| Compound | Symmetry | Method | V/N [Å³/atom] |
|---|---|---|---|
| Mg₂Zn₅O₇ | R3m, #160 | LDA | 12 |